Simulation summary

With r²SCAN shifted to the HSE06 gap + SOC, we obtain for orthorhombic ordered Cs₀.₈Rb₀.₂I in Immm a n∞ of 1.70, an electronic contribution to the dielectric constant of 2.89, a refractive index n (λ = 589 nm) of 1.74, a double refraction at long wavelengths of 0.001, an optical anisotropy Δn (589 nm) of 0.001 and a Vd of 26.